Computed values

Task: estimate the hybrid DFT (HSE06) result for an interstitial Fe atom (Fe_{i}) in hexagonal GaN (charge +2, spin 2, about Cs symmetry, nucleus: Ga with 4 N at 1.84 to 2.20 Å and 1 Fe at 2.31 Å, 2.31 Å from the atom with the most spin) (remark: the isotropic part lacks core polarization).
Answer: principal ⁶⁹Ga hyperfine value (smallest in size) -26.1 MHz, principal ⁶⁹Ga hyperfine value (middle in size) -27.1 MHz and principal ⁶⁹Ga hyperfine value (largest in size) -28.0 MHz

Q: What does hybrid DFT (HSE06) give for Mn on Ga's site in beta-Ga2O3 [C2/m] (charge +1, spin 3/2, on the Ga site with 6 O at a mean 2.00 Å, about Cs symmetry, nucleus: Ga with 4 O at 1.82 to 1.87 Å, 3.35 Å from the atom with the most spin, mean of 2 alike) (remark: the isotropic part lacks core polarization)?
A: The principal ⁶⁹Ga hyperfine value (smallest in size) is 8.04 MHz, the principal ⁶⁹Ga hyperfine value (middle in size) is 8.34 MHz and the principal ⁶⁹Ga hyperfine value (largest in size) is 10.8 MHz.